Simulation summary

Task: estimate the r2SCAN result for a (21-32)-oriented surface of CoFe₄Th (P-6m2).
Answer: surface formation energy 2.1 J m-2